Calculated properties

CsAg3S2 (#12), electrons in the conduction band | HSE06 with spin–orbit coupling | S (600 K, doping 1e+18 cm⁻³): -425 μV K⁻¹ | S (600 K, doping 1e+19 cm⁻³): -234 μV K⁻¹ | S (600 K, doping 1e+20 cm⁻³): -86 μV K⁻¹
FeGeSe (P21/c), holes | r²SCAN with spin–orbit coupling (remark: The undoped crystal's own electrons and holes change the coefficient by 10 μV/K or more up to 10²⁰ per cm³ at 600 K and up to 10²⁰ at 900 K, and the second set's often at heavier doping and lower temperature too. Those values, of which some even have their sign reversed, hang on the gap, and on giving electrons and holes the same relaxation time. r2SCAN usually makes a gap too narrow) | S (600 K, doping 1e+18 cm⁻³): -168 μV K⁻¹ | S (600 K, doping 1e+19 cm⁻³): 153 μV K⁻¹ | S (600 K, doping 1e+20 cm⁻³): 411 μV K⁻¹ | S (600 K, doping 1e+21 cm⁻³): 226 μV K⁻¹
RbNaS (#129), holes in the valence band | HSE06 with spin–orbit coupling | S (600 K, doping 1e+18 cm⁻³): 750 μV K⁻¹ | S (600 K, doping 1e+19 cm⁻³): 552 μV K⁻¹ | S (600 K, doping 1e+20 cm⁻³): 357 μV K⁻¹ | S (600 K, doping 1e+21 cm⁻³): 188 μV K⁻¹
HfNI (R-3m), holes | HSE06 with spin–orbit coupling | S (600 K, doping 1e+18 cm⁻³): 527 μV K⁻¹ | S (600 K, doping 1e+19 cm⁻³): 331 μV K⁻¹ | S (600 K, doping 1e+20 cm⁻³): 153 μV K⁻¹ | S (600 K, doping 1e+21 cm⁻³): 39 μV K⁻¹
SrSiTeO6 (#149), holes in the valence band | r²SCAN with spin–orbit coupling (remark: The holes are so heavy that they may hop rather than move in bands, which the calculation assumes) | S (600 K, doping 1e+18 cm⁻³): 884 μV K⁻¹ | S (600 K, doping 1e+19 cm⁻³): 686 μV K⁻¹ | S (600 K, doping 1e+20 cm⁻³): 488 μV K⁻¹ | S (600 K, doping 1e+21 cm⁻³): 289 μV K⁻¹
Li4UO5 (I4/m), electrons | r²SCAN with spin–orbit coupling (remark: The electrons are so heavy that they may hop rather than move in bands, which the calculation assumes) | S (600 K, doping 1e+18 cm⁻³): -852 μV K⁻¹ | S (600 K, doping 1e+19 cm⁻³): -654 μV K⁻¹ | S (600 K, doping 1e+20 cm⁻³): -455 μV K⁻¹ | S (600 K, doping 1e+21 cm⁻³): -252 μV K⁻¹
Bi4Te5S (#8), electrons in the conduction band | r²SCAN with spin–orbit coupling (remark: The undoped crystal's own electrons and holes change the coefficient by 10 μV/K or more up to 10¹⁹ per cm³ at 300 K, up to 10¹⁹ at 600 K and up to 10²⁰ at 900 K, and the second set's often at heavier doping and lower temperature too. Those values hang on the gap, and on giving electrons and holes the same relaxation time. r2SCAN usually makes a gap too narrow. HSE06 gives these bands a gap of 0.04 eV) | S (600 K, doping 1e+18 cm⁻³): -11 μV K⁻¹ | S (600 K, doping 1e+19 cm⁻³): -49 μV K⁻¹ | S (600 K, doping 1e+20 cm⁻³): -90 μV K⁻¹
Sc4SeS5 (#12), electrons in the conduction band | HSE06 with spin–orbit coupling | S (600 K, doping 1e+18 cm⁻³): -544 μV K⁻¹ | S (600 K, doping 1e+19 cm⁻³): -346 μV K⁻¹ | S (600 K, doping 1e+20 cm⁻³): -151 μV K⁻¹
montebrasite (LiAl(PO4)(OH)), electrons in the conduction band | HSE06 with spin–orbit coupling | S (600 K, doping 1e+18 cm⁻³): -496 μV K⁻¹ | S (600 K, doping 1e+19 cm⁻³): -300 μV K⁻¹ | S (600 K, doping 1e+20 cm⁻³): -125 μV K⁻¹
BaBi2O4 (C2/m), electrons | HSE06 with spin–orbit coupling | S (600 K, doping 1e+18 cm⁻³): -598 μV K⁻¹ | S (600 K, doping 1e+19 cm⁻³): -401 μV K⁻¹ | S (600 K, doping 1e+20 cm⁻³): -208 μV K⁻¹ | S (600 K, doping 1e+21 cm⁻³): -46 μV K⁻¹
AgHg2BSe4 (#82), holes in the valence band | r²SCAN with spin–orbit coupling (remark: The undoped crystal's own electrons and holes change the coefficient by 10 μV/K or more up to 10¹⁸ per cm³ at 300 K, up to 10¹⁹ at 600 K and up to 10²⁰ at 900 K, and the second set's often at heavier doping and lower temperature too. Those values, of which some even have their sign reversed, hang on the gap, and on giving electrons and holes the same relaxation time. r2SCAN usually makes a gap too narrow. HSE06 gives these bands a gap of 0.59 eV) | S (600 K, doping 1e+18 cm⁻³): -82 μV K⁻¹ | S (600 K, doping 1e+19 cm⁻³): 145 μV K⁻¹ | S (600 K, doping 1e+20 cm⁻³): 268 μV K⁻¹ | S (600 K, doping 1e+21 cm⁻³): 136 μV K⁻¹
2H-SnS2 (#164), holes in the valence band | HSE06 with spin–orbit coupling | S (600 K, doping 1e+18 cm⁻³): 812 μV K⁻¹ | S (600 K, doping 1e+19 cm⁻³): 614 μV K⁻¹ | S (600 K, doping 1e+20 cm⁻³): 416 μV K⁻¹ | S (600 K, doping 1e+21 cm⁻³): 226 μV K⁻¹
La5GaTe8 (#82), holes in the valence band | HSE06 with spin–orbit coupling | S (600 K, doping 1e+18 cm⁻³): 643 μV K⁻¹ | S (600 K, doping 1e+19 cm⁻³): 445 μV K⁻¹ | S (600 K, doping 1e+20 cm⁻³): 249 μV K⁻¹ | S (600 K, doping 1e+21 cm⁻³): 70 μV K⁻¹
Dion–Jacobson layered perovskite CsBa2Nb3O10, electrons in the conduction band | r²SCAN with spin–orbit coupling | S (600 K, doping 1e+18 cm⁻³): -492 μV K⁻¹ | S (600 K, doping 1e+19 cm⁻³): -294 μV K⁻¹ | S (600 K, doping 1e+20 cm⁻³): -103 μV K⁻¹
Sr3B2S6 (C2/c), electrons | HSE06 with spin–orbit coupling | S (600 K, doping 1e+18 cm⁻³): -709 μV K⁻¹ | S (600 K, doping 1e+19 cm⁻³): -510 μV K⁻¹ | S (600 K, doping 1e+20 cm⁻³): -313 μV K⁻¹ | S (600 K, doping 1e+21 cm⁻³): -121 μV K⁻¹
Ca4Bi6O13 (Amm2), electrons | HSE06 with spin–orbit coupling | S (600 K, doping 1e+18 cm⁻³): -599 μV K⁻¹ | S (600 K, doping 1e+19 cm⁻³): -401 μV K⁻¹ | S (600 K, doping 1e+20 cm⁻³): -203 μV K⁻¹ | S (600 K, doping 1e+21 cm⁻³): -37 μV K⁻¹
delafossite CuTaN2 (R-3m), electrons | r²SCAN with spin–orbit coupling (remark: The undoped crystal's own electrons and holes change the coefficient by 10 μV/K or more up to 10¹⁸ per cm³ at 600 K and up to 10¹⁹ at 900 K, and the second set's often at heavier doping and lower temperature too. Those values hang on the gap, and on giving electrons and holes the same relaxation time. r2SCAN usually makes a gap too narrow. HSE06 gives these bands a gap of 1.45 eV) | S (600 K, doping 1e+18 cm⁻³): -656 μV K⁻¹ | S (600 K, doping 1e+19 cm⁻³): -470 μV K⁻¹ | S (600 K, doping 1e+20 cm⁻³): -276 μV K⁻¹ | S (600 K, doping 1e+21 cm⁻³): -102 μV K⁻¹
CuSbS3 (#148), holes in the valence band | r²SCAN with spin–orbit coupling (remark: The undoped crystal's own electrons and holes change the coefficient by 10 μV/K or more up to 10¹⁸ per cm³ at 300 K, up to 10¹⁹ at 600 K and up to 10²⁰ at 900 K, and the second set's often at heavier doping and lower temperature too. Those values, of which some even have their sign reversed, hang on the gap, and on giving electrons and holes the same relaxation time. r2SCAN usually makes a gap too narrow. HSE06 gives these bands a gap of 0.86 eV) | S (600 K, doping 1e+18 cm⁻³): -89 μV K⁻¹ | S (600 K, doping 1e+19 cm⁻³): 273 μV K⁻¹ | S (600 K, doping 1e+20 cm⁻³): 309 μV K⁻¹ | S (600 K, doping 1e+21 cm⁻³): 130 μV K⁻¹
Ca2(Se2O5)(SeO3) (#2), holes in the valence band | r²SCAN with spin–orbit coupling (remark: The holes are so heavy that they may hop rather than move in bands, which the calculation assumes) | S (600 K, doping 1e+18 cm⁻³): 779 μV K⁻¹ | S (600 K, doping 1e+19 cm⁻³): 581 μV K⁻¹ | S (600 K, doping 1e+20 cm⁻³): 382 μV K⁻¹ | S (600 K, doping 1e+21 cm⁻³): 184 μV K⁻¹
Th(NO3)2(OH)2·2H2O (#15), electrons in the conduction band | HSE06 with spin–orbit coupling (remark: The electrons are so heavy that they may hop rather than move in bands, which the calculation assumes) | S (600 K, doping 1e+18 cm⁻³): -743 μV K⁻¹ | S (600 K, doping 1e+19 cm⁻³): -544 μV K⁻¹ | S (600 K, doping 1e+20 cm⁻³): -346 μV K⁻¹ | S (600 K, doping 1e+21 cm⁻³): -148 μV K⁻¹
Ag2B2Se3S (#5), electrons in the conduction band | HSE06 with spin–orbit coupling | S (600 K, doping 1e+18 cm⁻³): -441 μV K⁻¹ | S (600 K, doping 1e+19 cm⁻³): -249 μV K⁻¹ | S (600 K, doping 1e+20 cm⁻³): -97 μV K⁻¹
K2S3 (#36), electrons in the conduction band | HSE06 with spin–orbit coupling | S (600 K, doping 1e+18 cm⁻³): -583 μV K⁻¹ | S (600 K, doping 1e+19 cm⁻³): -386 μV K⁻¹ | S (600 K, doping 1e+20 cm⁻³): -198 μV K⁻¹ | S (600 K, doping 1e+21 cm⁻³): -55 μV K⁻¹
TiRhAs (#62), electrons in the conduction band | r²SCAN with spin–orbit coupling (remark: The undoped crystal's own electrons and holes change the coefficient by 10 μV/K or more up to 10²⁰ per cm³ at 300 K, up to 10²¹ at 600 K and up to 10²¹ at 900 K, and the second set's often at heavier doping and lower temperature too. Those values, of which some even have their sign reversed, hang on the overlap, and on giving electrons and holes the same relaxation time. r2SCAN can close a real gap. HSE06 gives these bands no gap) | S (600 K, doping 1e+18 cm⁻³): 16 μV K⁻¹ | S (600 K, doping 1e+19 cm⁻³): 15 μV K⁻¹ | S (600 K, doping 1e+20 cm⁻³): 7 μV K⁻¹ | S (600 K, doping 1e+21 cm⁻³): -38 μV K⁻¹
RbPO3 (P21/c), holes | r²SCAN with spin–orbit coupling (remark: The holes are so heavy that they may hop rather than move in bands, which the calculation assumes) | S (600 K, doping 1e+18 cm⁻³): 812 μV K⁻¹ | S (600 K, doping 1e+19 cm⁻³): 614 μV K⁻¹ | S (600 K, doping 1e+20 cm⁻³): 416 μV K⁻¹ | S (600 K, doping 1e+21 cm⁻³): 217 μV K⁻¹